Computed values

[r2SCAN+rVV10] pristine Ru(0001), tris(tert-butoxy)(hydroxy)silane adsorbed on a full inhibitor layer of butanethiol (bound by BuSH → C4H9S* + ½ H2; 5.7 per nm²), less one molecule per cell,, 1.57 nm² of surface per supercell (remark: not checked against measurements): ΔE_ads for the molecularly adsorbed state (negative = stable) = -0.73 eV
[optB88-vdW//r2SCAN+rVV10] pristine (100) surface of TiN, H2 adsorbed on a full inhibitor layer of hexafluoroacetylacetone (enol) (bound by Hhfac → C5HO2F6* + ½ H2; 2.8 per nm²), 1.78 nm² of surface per supercell (remark: r2SCAN+rVV10 missed its lab check on layers' densities and losses): ΔE_ads for the molecularly adsorbed state (negative = stable) = -0.20 eV
[ωB97M-V//r2SCAN+rVV10] amorphous HfO₂ surface with an OH density of 6.7 nm⁻², diethylzinc adsorbed on a full inhibitor layer of aniline (bound by aniline + OH* → C6H6N* + H2O; 4.2 per nm²), 1.19 nm² of surface per supercell (remark: not checked against measurements; one patch of a glass that a learned potential made): ΔE_ads for the molecularly adsorbed state (negative = stable) = -0.68 eV
[optB88-vdW//r2SCAN+rVV10] pristine W(110), tetrakis(dimethylamido)hafnium adsorbed on a full inhibitor layer of 1-hexene (bound by BuCHCH2 → C6H11* + ½ H2; 3.4 per nm²), 1.48 nm² of surface per supercell (remark: not checked against measurements): ΔE_ads for the molecularly adsorbed state (negative = stable) = -1.14 eV